Crystal; Symmetry; Case; Theory; Remark; Result
Li3OCl (lithium oxychloride); Pm-3m, cubic; +1.5% biaxial strain in the (111) plane; GGA-PBEsol; -; "energy relative to the unstrained cell 1.651 meV/atom; mean in-plane stress, positive in tension 1.896 GPa"
cubic Pb2MgTeO6; -; +1% biaxial strain in the (001) plane; r²SCAN; -; "energy relative to the unstrained cell 1.628 meV/atom; mean in-plane stress, positive in tension 2.292 GPa"
Mn3O4; Fdd2; -0.8% uniaxial strain along [001]; GGA-PBEsol; -; "energy relative to the unstrained cell 0.194 meV/atom; uniaxial stress, positive in tension -0.601 GPa"
Ge3Si3N8; Cc, monoclinic; -1% biaxial strain in the (100) plane; PET-OMAD-S (machine-learned potential); -; "energy relative to the unstrained cell 2.712 meV/atom; mean in-plane stress, positive in tension -3.791 GPa"
GaInAl2O6; R3, rhombohedral; -2% biaxial strain in the (0001) plane; GGA-PBE; -; "energy relative to the unstrained cell 12.36 meV/atom; mean in-plane stress, positive in tension -9.827 GPa"
Sc4InB2N7; Cm; -1% biaxial strain in the (001) plane; SevenNet-0 (machine-learned potential); -; "energy relative to the unstrained cell 1.551 meV/atom; mean in-plane stress, positive in tension -2.062 GPa"
Cu3Sn; P63/mmc; +3% uniaxial strain along [1-100], other dimensions held; MACE-MPA-0 (machine-learned potential); -; "energy relative to the unstrained cell 5.014 meV/atom; uniaxial stress, positive in tension 3.450 GPa"
VBiC2; P63mc, hexagonal; +1.2% biaxial strain in the (0001) plane; LDA; -; "energy relative to the unstrained cell 4.597 meV/atom; mean in-plane stress, positive in tension 3.630 GPa"
rutile (titania); -; +0.75% biaxial strain in the (100) plane; PET-OMat-S (machine-learned potential); -; "energy relative to the unstrained cell 1.223 meV/atom; mean in-plane stress, positive in tension 2.406 GPa"
Sn2SSe; Pmm2, orthorhombic; -1.5% uniaxial strain along [001]; GGA-PBE; -; "energy relative to the unstrained cell 0.749 meV/atom; uniaxial stress, positive in tension -0.591 GPa"
NaFeN; P63mc; +1% biaxial strain in the (10-10) plane; GGA-PBE; -; "energy relative to the unstrained cell 1.232 meV/atom; mean in-plane stress, positive in tension 1.584 GPa"
Ga4Sb3As; Cm, monoclinic; +2% biaxial strain in the (001) plane; GGA-PBE; -; "energy relative to the unstrained cell 5.934 meV/atom; mean in-plane stress, positive in tension 1.711 GPa"
α-cristobalite SiO2; P41212; +2% biaxial strain in the (100) plane, other dimensions held; Tersoff (force field); -; "energy relative to the unstrained cell 3.229 meV/atom; mean in-plane stress, positive in tension 1.750 GPa"
Al3Ga3Au2Ir2; Pm, monoclinic; +1.6% uniaxial strain along [001], other dimensions held; PET-MAD-S 1.6 (machine-learned potential); -; "energy relative to the unstrained cell 2.805 meV/atom; uniaxial stress, positive in tension 3.360 GPa"
wurtzite cadmium selenide; P63mc, hexagonal; -3% uniaxial strain along [0001]; GGA-PBEsol; -; "energy relative to the unstrained cell 4.710 meV/atom; uniaxial stress, positive in tension -1.715 GPa"
SnGe3; P3m1; +3% shear strain between [1-100] and [11-20]; GFN1-xTB (tight binding); -; "energy relative to the unstrained cell 1.585 meV/atom; shear stress 0.621 GPa"
Ba2SrF6; P-3m1, trigonal; +3.38% shear strain between [0001] and [11-20]; rev-vdW-DF2; doubtful: it includes the strain energy of another functional's geometry; energy relative to the unstrained cell 1.894 meV/atom
Pt4SiGe3; Pm, monoclinic; +1% biaxial strain in the (100) plane; PET-OMAD-S (machine-learned potential); -; "energy relative to the unstrained cell 1.470 meV/atom; mean in-plane stress, positive in tension 1.431 GPa"
NbLiS2; P-6m2, hexagonal; -0.5% biaxial strain in the (0001) plane; SevenNet-0 (machine-learned potential); -; "energy relative to the unstrained cell 0.245 meV/atom; mean in-plane stress, positive in tension -0.495 GPa"
InZnScO4; R3m, rhombohedral; +2% biaxial strain in the (0001) plane, other dimensions held; MACE-MPA-0+D3(BJ) (machine-learned potential); -; "energy relative to the unstrained cell 11.03 meV/atom; mean in-plane stress, positive in tension 6.558 GPa"
InBi; F-43m; +2% biaxial strain in the (110) plane; PET-OMat-S (machine-learned potential); -; "energy relative to the unstrained cell 5.089 meV/atom; mean in-plane stress, positive in tension 0.960 GPa"
rhombohedral potassium niobium oxide; -; +1% biaxial strain in the (0001) plane; SCAN; -; "energy relative to the unstrained cell 2.060 meV/atom; mean in-plane stress, positive in tension 2.770 GPa"
SnCdFe3; R3m, rhombohedral; -1.5% biaxial strain in the (0001) plane; PET-OMat-S (machine-learned potential); -; "energy relative to the unstrained cell 4.999 meV/atom; mean in-plane stress, positive in tension -3.456 GPa"
Ni4Ti3; R-3, rhombohedral; +1.12% shear strain between [11-20] and [1-100]; PET-OMAD-S (machine-learned potential); -; "energy relative to the unstrained cell 0.192 meV/atom; shear stress 0.441 GPa"